Calculated properties

Q: What does r²SCAN give for La5YIn4 (space group P4/mmm, No. 123)?
A: The average volume per atom is 32 Å³/atom.

Q: What does r2SCAN+rVV10 give for C10H13BiI2O2 (space group C2/c, No. 15)?
A: The average volume per atom is 12 Å³/atom.

Q: What does r2SCAN+U give for LiInNpBr6 (space group P-31c, No. 163)?
A: The total magnetic moment per atom is 0.0 μ_B/atom.

Task: estimate the r2SCAN+rVV10 result for ordered Ga0.75Al0.25Sb (space group P-43m, No. 215).
Answer: gallium electric field gradient (V_zz) 0.018 ×10²¹ V/m², asymmetry parameter η of the Ga EFG tensor 0.00, Ga NQCC (absolute value) 0.075 MHz, highest Ga NQR frequency 0.037 MHz, aluminum electric field gradient (V_zz) 0.00 ×10²¹ V/m² and antimony electric field gradient (V_zz) -6.44 ×10²¹ V/m²

Q: What does r²SCAN give for La3MnInS7 (space group P6_3, No. 173)?
A: The avg. Bader vol. (La) is 21.0 Å^3, the avg. Bader vol. (Mn) is 11.2 Å^3, the avg. Bader vol. (In) is 17.3 Å^3 and the avg. Bader vol. (S) is 27.9 Å^3.

Q: What does r²SCAN give for SrAuGa (space group Imm2, No. 44)?
A: The reflectance trough wavelength is 610 nm and the R_min at the reflectivity dip is 52 %.

Q: What does r²SCAN give for AuTiS2 (space group R-3m, No. 166)?
A: The interband imaginary permittivity ε″ at 0.5 eV is 0.46, the interband imaginary permittivity ε″ at 0.75 eV is 5.1, the interband imaginary permittivity ε″ at 1 eV is 7.9, the interband imaginary permittivity ε″ at 1.25 eV is 10, the interband imaginary permittivity ε″ at 1.5 eV is 11 and the interband imaginary permittivity ε″ at 2 eV is 7.9.

Q: What does r²SCAN give for Mg3Rh2Ga4 (space group C2/m)?
A: The electron occupation of the 4d subshell per rhodium atom is 8.6, the E_F-referenced center of mass of the occupied Rh 4d partial DOS is -2.75 eV, the electron occupation of the 4s subshell per gallium atom is 1.2, the E_F-referenced center of mass of the occupied Ga 4s partial DOS is -6.99 eV, the electron occupation of the 4p subshell per gallium atom is 2.6 and the E_F-referenced center of mass of the occupied Ga 4p partial DOS is -3.57 eV.

Q: What does r2SCAN+rVV10 give for Ba2US6 (space group P4_2/nmc, No. 137)?
A: The CBM effective mass is 5.80 m0.

Task: estimate the HSE result for double perovskite Sr2DySbO6 (remark: 4f levels left out).
Answer: theoretical minimum vertical gap between the valence and conduction bands 5.79 eV, theoretical fundamental gap including spin–orbit effects 5.70 eV and theoretical SOC-corrected minimum direct gap 5.79 eV

Q: What does r2SCAN+rVV10 shifted to the HSE06 gap give for C15H14Cl2FNO3 (space group P-1)?
A: The long-wavelength limit of the optical refractive index n_∞ is 1.72, the ε_∞ is 2.96, the optical constant n at 589 nm is 1.76, the Δn(λ → ∞) is 0.242, the birefringence at 589 nm is 0.281 and the reciprocal dispersive power is 23.

Q: What does r²SCAN give for Rb2KInF6 (space group P21/c)?
A: The electron occupation of the 4p subshell per rubidium atom is 6.0, the Rb 4p-band center vs. VBM (occupied states) is -6.79 eV, the electron occupation of the 3p subshell per potassium atom is 6.0, the K 3p-band center vs. VBM (occupied states) is -9.00 eV, the electron occupation of the 5s subshell per indium atom is 0.4 and the In 5s-band center vs. VBM (occupied states) is -3.29 eV.

Q: What does r²SCAN give for ZrPtZn2 (space group F-43m, No. 216)?
A: The compression modulus is 150 GPa.

Task: estimate the r²SCAN result for Mn3P2 (space group P-4m2, No. 115).
Answer: average volume per atom 15 Å³/atom

Task: estimate the r2SCAN+rVV10 result for Cs3CeAc2Te6 (space group C2/m).
Answer: unsigned on-site spin magnetic moment (Ce, w/ SOC) 1.04 μB and total spin magnetization with SOC 0.99 μB per formula unit

Q: What does r2SCAN+rVV10 give for Na4Ac3PuS8 (space group R-3m, No. 166)?
A: The Pu–S nearest-neighbor distance is 2.85 Å, the Ac–S nearest-neighbor distance is 2.96 Å and the Na–S nearest-neighbor distance is 2.97 Å.

Task: estimate the r2SCAN+rVV10 result for C10H9ClN2O (space group P-1, No. 2).
Answer: compression modulus 13 GPa

Task: estimate the HSE result for Cs4B9S9 (space group P-1, No. 2).
Answer: theoretical electronic band gap 4.1 eV

Task: estimate the r2SCAN+U result for RbV(HPO3)2 (space group Cmc2_1, No. 36).
Answer: mean Bader charge on rubidium atoms 0.90 e, mean Bader charge on vanadium atoms 2.08 e, mean Bader charge on hydrogen atoms -0.59 e, mean Bader charge on phosphorus atoms 3.68 e and mean Bader charge on oxygen atoms -1.53 e

Task: estimate the r²SCAN result for Pt2ZrGa (space group P6_3/mmc, No. 194).
Answer: DOS(E_F) (with SOC) 0.50 per eV per atom

Q: What does r²SCAN give for La2H2TeS (space group P-3m1, No. 164)?
A: The m_h (∥ ab) is 1.2 m0 and the m*_h,∥c is 9.2 m0.

Q: What does r2SCAN+rVV10 give for La6Si2SbTe3 (space group C2/m, No. 12)?
A: The visible light transmission (VLT) through a 10 nm film is 45 %, the hyperbolic bandwidth is 0.00 eV and the average imaginary part of the interband relative permittivity (800–2500 nm) is 5.3.

Task: estimate the r²SCAN result for ScPtP (space group P2_1/m, No. 11).
Answer: volume-normalised absorption cross-section of a small spherical particle in water over 400–700 nm 9.8 μm²/μm³ and volume-normalised absorption cross-section of a small spherical particle in water over 700–1350 nm 3.7 μm²/μm³

Q: What does r²SCAN give for Y4Ag3Al (space group P4/mmm, No. 123)?
A: The hyperbolic bandwidth is 0.00 eV and the average imaginary part of the interband relative permittivity (800–2500 nm) is 33.

Q: What does r²SCAN give for YAg4In (space group F-43m)?
A: The interband imaginary permittivity ε″ at 0.5 eV is 1.1, the interband imaginary permittivity ε″ at 0.75 eV is 30, the interband imaginary permittivity ε″ at 1 eV is 73, the interband imaginary permittivity ε″ at 1.25 eV is 98, the interband imaginary permittivity ε″ at 1.5 eV is 63 and the interband imaginary permittivity ε″ at 2 eV is 32.

Q: What does r²SCAN give for Ti2S (space group Pnnm)?
A: The Fermi-level DOS projected onto Ti 3d orbitals (per eV per Ti atom) is 0.83 and the Fermi-level DOS projected onto S 3p orbitals (per eV per S atom) is 0.049.

Task: estimate the r²SCAN result for TiW (space group I4/mmm, No. 139).
Answer: ΔH_f 0.0 eV/atom

Task: estimate the r²SCAN result for Heusler Co2ZrSn (space group Fm-3m, No. 225).
Answer: ΔH_f -0.4 eV/atom

Task: estimate the r²SCAN result for Mg8Pt2Cu (space group C2/m, No. 12).
Answer: ΔH_f -0.4 eV/atom

Q: What does HSE give for BaAg2SnSe3S (space group P1)?
A: The theoretical minimum vertical gap between the valence and conduction bands is 1.32 eV, the theoretical fundamental gap including spin–orbit effects is 0.98 eV and the theoretical SOC-corrected minimum direct gap is 1.32 eV.

Task: estimate the r²SCAN result for antiperovskite Sm3InN (remark: metallic, and in good metals electrons carry most of the heat).
Answer: K/G 1.39, longitudinal wave speed c_L 4.60 km s⁻¹, sound velocity v_T (shear mode) 2.79 km s⁻¹, average speed of sound 3.08 km s⁻¹, T_Debye 318 K and minimum phonon thermal conductivity 0.68 W/(m·K)

Task: estimate the r²SCAN result for Ba2YHfO6 (space group Fm-3m, No. 225).
Answer: volume-normalised absorption cross-section of a small spherical particle in water over 400–700 nm 0.93 μm²/μm³ and volume-normalised absorption cross-section of a small spherical particle in water over 700–1350 nm 4.6 μm²/μm³